GW (G0W0@r2SCAN) predicts that CaInSI [R3m] has a calculated bandgap energy of 2.92 eV. DFT-LDA predicts that TaWMo3 [I4mm, no. 107] has a calculated bandgap energy of 0.00 eV.